{"formula": "tetragonal NbVO5", "sg": "P4/n", "xc": "r²SCAN+U", "magnetic moment [μB/atom]": 0.00}
{"formula": "(10-14) rhombohedral gallium mononitride surface", "sg": "R3m", "xc": "r²SCAN", "remark": "may be polar", "surface energy σ [J m-2]": 2.39}